DFT results

Sr3Pd4Al4 in Immm / DFT-r2SCAN / nearest-neighbour Pd–Al distance: 2.64 Å / nearest-neighbour Sr–Pd distance: 3.05 Å
Sc2IBr2 in C2/m / r2SCAN+rVV10 / effective mass of electrons: 1.80 m₀
VRuB2 in Pmc2_1 / DFT-r2SCAN / average V Bader charge: 1.28 e / average Ru Bader charge: -0.10 e / average B Bader charge: -0.59 e
HfCo2Zn in P4/mmm / DFT-r2SCAN / N_5d(EF) of Hf in states/(eV·Hf atom): 0.086 / N_3d(EF) of Co in states/(eV·Co atom): 0.090 / N_3d(EF) of Zn in states/(eV·Zn atom): 0.004